Simulation summary

1. SnSeS in No. 74: PBEsol mean distance from Se to its 3 nearest neighbours 2.702 Å
2. Bi2Sb6SeS11 in Pm: rev-vdW-DF2 mean distance from Se to its 3 nearest neighbours 2.810 Å, mean distance from S to its 3 nearest neighbours 2.765 Å
3. ZnIn2TeSe3 in Cm: r2SCAN mean distance from Se to its 3 nearest neighbours 2.571 Å, mean distance from Te to its 3 nearest neighbours 2.744 Å
4. Sb4SeS2Te3 in No. 8: PBEsol mean distance from Se to its 3 nearest neighbours 2.801 Å, mean distance from S to its 3 nearest neighbours 2.788 Å